First-principles data

According to r²SCAN+rVV10 on rev-vdW-DF2 geometries, an ordered monolayer of the phosphonic acid C11H25O3P (R-PO(OH)2 → RPO3H* + H*, R = undecyl, H* on a surface anion) on bare anatase TiO2(101) (2.58 molecules per nm², 1 per cell) (remark: this kind of calculation missed its lab check; such changes were mostly too negative) has a change in work function on coating (the step in the vacuum level, with no band bending) of -1.29 eV.
According to RPBE//rev-vdW-DF2, NH3 on the (0001) surface of ruthenium precovered with 5.9 nitrogen atoms per nm² (periodic surface cell of 1.02 square nanometres) (remark: the same calculation in rev-vdW-DF2 missed its lab check on clean surfaces) has an adsorption energy (negative if bound) of -0.92 eV and a change in adsorption energy from the clean surface (positive if weaker) of -0.28 eV.